Calculated properties

compound  symmetry  functional  incompressibility [GPa]
Ba3Pt7Cu2  R-3m, rhombohedral  DFT (r2SCAN)  124
CuScTe2  C2/m  r2SCAN+rVV10  50
BaMg5Au3  Cmcm, orthorhombic  DFT (r2SCAN)  52
SrPdV2O8  P-3m1, trigonal  DFT (r2SCAN)  82